Calculated properties

DFT (PBEsol) gives Na2Al2Se3S (P1) a longitudinal speed of sound in a polycrystal of 3.425 km/s, a transverse speed of sound in a polycrystal of 1.979 km/s and an elastic Debye temperature of 228.2 K. HSE03 predicts that C54 TiGe2 (Fddd, #70) (+1% biaxial strain in the (001) plane, other dimensions held) has a lowest optical phonon at the zone centre (negative if imaginary) of 89.22 cm⁻¹.